DD-r2SCAN gives the O_C–Si_C center in 4H-silicon carbide (in its lowest form at each charge) (remark: not checked against measurements) a relaxation volume (charge 0) of 17.1 Å³, a slope of the formation energy with tensile biaxial strain in the (001) plane (charge 0) of -403 meV/%, a slope of the formation energy with tensile strain under uniaxial stress along [100] (charge 0, minimum over orientations) of -251 meV/% and a slope of the formation energy with tensile strain under uniaxial stress along [100] (charge 0, maximum over orientations) of 7 meV/%. r2SCAN+rVV10 gives a free-standing (111) film of 6 cation layers cut from polar orthorhombic (Pca21) ZrO2 (polar axis c, with 1 × (OH⁻ added on the positive face and H⁺ added on the negative face), doped with 2 Gd for Zr and 1 O vacancy per 46 Å² cell, dopants in the outermost cation layer at the polarization's positive face) (remark: not checked against measurements; includes a lasting rearrangement of the host; sensitive to the arrangement of H; the k-mesh can miss a band edge; 4f levels left out) an ionisation energy (polarization's positive face) of 5.95 eV, an ionisation energy (polarization's negative face) of 6.31 eV, an electron affinity (polarization's positive face) of 1.66 eV, an electron affinity (polarization's negative face) of 2.02 eV and a calculated band gap (counting any surface states) of 4.29 eV. ωB97M-V/C-PCM//B3LYP-D4 predicts that the O-O-bond-conserving cleavage of the Si-N bond of Si(NHSiH3)(OH)2-NHSiH3 by anionic HO2⁻ in water (cluster model of silicon nitride) (3 further explicit waters, etchant at 1 mol/L, associative path) (remark: this method missed its lab check) has a Gibbs energy of the product complex relative to the separated reactants (25 °C) of -25.8 kJ/mol. rev-vdW-DF2 predicts that the band of the N-H stretch of weakly hydrogen-bonded NH2 bonded to Si (one mode per cell) at the reacting site after the step N-H* + HfI4 → N-HfI3* + HI on β-Si3N4(0001) with NH2 and NH coverages of 6.0 and 6.0 nm⁻² (1.5 nm² cell) (remark: the product may have lower forms) has a mean length of the stretching bonds of 1.027 Å. ωB97M-V//ωB97X-D3(BJ) (ωB97X-V for some structures) predicts that the pre-reactive complex of the abstraction CoH(PF3)4 + H → Co(PF3)4 + H2 in the gas phase (doublet) (remark: not checked against measurements) has an enthalpy at 298 K relative to the separated reactants of -82.1 kJ/mol. r²SCAN gives the Al_Zn–Li_Zn center in zincblende zinc selenide [F-43m] (charge 0, Cs symmetry, local vibrational mode: the 6th highest of 6) a harmonic wavenumber of 344 cm-1. harmonic transition-state theory on RPBE//rev-vdW-DF2 predicts that the reaction Rh(EtCp)(chd)* → Rh(EtCp)* + chd* on Rh(111) precovered with 10.2 H per nm² (1.57 nm² cell, chd: 1,3-cyclohexadiene) (remark: DFT didn't follow the whole path; may be too fast, as any rise to the separated fragments isn't counted) has a log10 of the reaction probability per collision from the gas (300 °C, if the layer doesn't block it) of -42.7. r²SCAN predicts that a Zn atom (bonded to 4 O; to 5 O without the defect; 2.24 Å from the defect) at an O vacancy (charge 0; the missing O was bonded to 2 In, 1 Ga and 1 Zn; nearest metals In at 1.7 Å, Ga at 1.8 Å, Zn at 2.2 Å, In at 2.4 Å and In at 3.4 Å) in amorphous In-Ga-Zn-O (In:Ga:Zn = 3:2:1) (remark: not checked against measurements; a learned potential made the glass; with the core hole its sign may differ) has an initial-state Zn 1s binding-energy shift (relative to its element's mean in the defect-free film) of 0.42 eV and an initial-state Zn 1s binding-energy shift (relative to the same atom without the defect) of 0.60 eV. HSE gives C on O's site next to La on Hf's site in monoclinic HfO2 [P21/c] (on the O site with 3 Hf neighbours at a mean 2.08 Å, net spin 1 μB at charge +2 and 2 μB at charge +1, in a metastable form at charge +1) (remark: it has rearranged away from the named sites; one charge is never the lowest (negative U)) a transition level above valence band (+2/+1) of 4.01 eV and a transition level below conduction band (+2/+1) of 1.71 eV. HSE predicts that nitrogen on the oxygen site near the interface of a-Al2O3 on a-InGa3Zn2O8 (2.5 Å into the amorphous InGa3Zn2O8 from interface 1, at a site bonded to 2 Ga + 2 Zn) (remark: one site in one model) has a net spin moment (charge state +4) of 1 μB, a length of the N atom's shortest bond, to O (charge state +4) of 1.292 Å, an intrinsic atomic orbital (IAO) charge of the N atom (charge state +4) of -0.01 e and a largest Hirshfeld spin of one atom, on N (charge state +4) of 0.56 μB. HISS predicts that interstitial oxygen near the 4H-SiC(1-100)/SiO2 interface (0.0 Å into the 4H-SiC from interface 2, bonded to 2 Si at charge +1, bonded to 2 Si at charge -2) (remark: one site in one model; a metastable level in HSE06; its rebonding leaves an atom further out short of a bond; the defect moves or rebonds away from this site; its depth differs with its charge; the same calculation in HSE06 missed its lab check) has a transition level above valence band of 4H-SiC (-1/-2) of 2.31 eV. DFT-LDA predicts that rock-salt MgO co-substituted with 1 B at Mg sites and 1 N at O sites in 16 formula units (lowest arrangement found, stress-free, space group Cm, pseudocubic axes a ≤ b ≤ c) (remark: the same calculation in PBEsol on the r2SCAN+rVV10 structure missed its lab check) has an optical permittivity along a of 3.22, an optical permittivity along b of 3.19 and an optical permittivity along c of 3.19. B3LYP-D4/C-PCM predicts that the first transition state in the aqueous oxidation of the Si-Si bond of SiF3-SiH2PH2 (a cluster model of phosphorus-doped silicon) by H2O2 (3 further explicit waters, etchant at 1 mol/L, multistep oxidation; at this point: Si-O forms) has a Si-Si distance (bond to the leaving group) of 2.337 Å, a magnitude of the imaginary frequency of 103 cm-1, a Si-O distance (forming bond) of 2.215 Å and an angle between the forming bond and the bond to the leaving group of 84 degrees. GGA-PBEsol predicts that wurtzite AlN with Ga on 8.33% of the cation sites and Lu on 8.33% of the cation sites (stress-free, one quasi-random Al40Ga4Lu4N48 cell, uniform polarization reversal through the layered hexagonal structure) (remark: not checked against measurements) has a switching barrier of 200.4 meV per formula unit, an energy of the reversed state relative to the start, with the dopants left in place of 2.0 meV per formula unit and a spontaneous polarization (half the charge switched along c) of 128.3 μC/cm². PBEsol on HSE06 geometries predicts that Au on In's site in zinc-blende InP [F-43m] (charge +1, spin 3/2, about Td symmetry, nucleus: In with 4 P at 2.56 Å, 7.24 Å from the atom with the most spin, mean of 12 alike) (remark: the ground state is unsure; a mean over unlike nuclei or directions; not a gapped ground state in this method) has a net spin on the atom (in its Voronoi cell) of 0.003 electrons. optB88-vdW//rev-vdW-DF2 gives [CH3][N]1[Si]2[N]([CH3])[C]12[CH3]* → cyclo[C(CH3)(NCH3)N(CH3)Si]* on nickel (111) (remark: not checked against measurements; a bond is so stretched that an adsorbate may be little more than its pieces) a reaction energy (each species adsorbed separately) of 0.78 eV. detailed balance with unit sticking on r2SCAN+rVV10//rev-vdW-DF2 gives the cyclic surface species cyclo[C(CH2CH3)(SiI3)CHCHCHCH] on the mixed cobalt/silicon-terminated CoSi2(110) face (remark: the same calculation in rev-vdW-DF2 missed its lab check on binding energies) a log10 of the desorption rate constant in s⁻¹ (200 °C) of 5.3, a log10 of the desorption rate constant in s⁻¹ (300 °C) of 7.5 and a log10 of the desorption rate constant in s⁻¹ (400 °C) of 9.1. r2SCAN-D4/SMD//B3LYP-D4 predicts that the aqueous cleavage of the Ge-O bond of Ge(OH)3-OSiH3 (a cluster model of SiGe's oxide) by HF2⁻ (6 further explicit waters, etchant at 1 mol/L, associative path) (remark: this method missed its lab check; the change with temperature is unreliable) has a log10 of the Eyring rate per bond in s⁻¹ (80 °C, 1 mol/L of etchant) of 6.2. harmonic transition-state theory on rev-vdW-DF2 predicts that Hf(NH)I2* + H* -> Hf(NH)I* + HI* on Hf/N-terminated HfN (100) (remark: this method missed its lab check on barriers; a lower minimum lies just before the saddle; the saddle is mainly another motion than the bond's breaking; a reactant or product has no intact minimum) has a log10 of the forward rate constant in s⁻¹ (200 °C, per site at unit coverages) of -16.9, a log10 of the forward rate constant in s⁻¹ (300 °C, per site at unit coverages) of -11.5 and a log10 of the forward rate constant in s⁻¹ (400 °C, per site at unit coverages) of -7.7. r²SCAN predicts that O at a vacancy trap on the C sublattice of zirconium carbide [Fm-3m] (O next to 6 Zr) (remark: rough, from a coarse k-mesh) has a relaxation volume of -1.5 Å³. HSE gives regular Si–O bond near the interface between amorphous SiO2 and amorphous HfO2 on top of it (1.3 Å into the amorphous SiO2 from interface 1, total charge 0, reaction: among the atoms of Si-O + NH3, a step that breaks Hf-O, Hf-O, Si-O, Si-N and N-H and forms Si-N and O-H) (remark: one path at one site in one model; a more direct path may be much lower; may include a change elsewhere in the stack; not checked against measurements) a forward barrier of 1.49 eV and a reverse barrier of 1.08 eV. r2SCAN+rVV10 with HSE06 band edges gives the point defect H_Sb in GaAlSb2 [P-4m2] (an ordered alloy) a zero phonon line (electron capture at charge -1) of 0.56 eV and a relaxation energy (electron capture at charge -1) of 0.35 eV. rev-vdW-DF2//r2SCAN+rVV10 gives the etch step (*NH)2(*O)SiF + HF(g) + H2O(g) → (*NH)2SiF2 + *OH + H2O(g) (HF breaking the Si-O back bond, with H2O as the proton's relay; NH in place of two of the site's O neighbours) on hydroxylated α-cristobalite SiO2(101) (4.9 OH/nm², single silanols) (1.63 nm² cell) (remark: not checked against measurements) a co-adsorption energy of both molecules before reaction (negative if bound) of -1.24 eV, a reaction energy (from the separated reactants to the separated products) of -0.04 eV, a reaction energy (from the separated reactants to the separated products, at the best site found) of -0.17 eV, a reaction energy (from the separated reactants to the adsorbed products, before desorption) of -0.74 eV and a desorption energy of the gaseous product of 0.71 eV. rev-vdW-DF2//r2SCAN+rVV10 predicts that the removal of one surface atom as SiBr4(g) on Si0.5Ge0.5(100) p(2×2) buckled-dimer surface with 9.8 Br atoms nm⁻² adsorbed on the initially clean surface (1.23 nm² cell) (remark: not checked against measurements; a rebuilt layer, which a real surface needn't reach; an upper bound; one random arrangement of the alloy) has a removal energy (at the easiest site found, with any ligands taken from the surface) of 1.46 eV.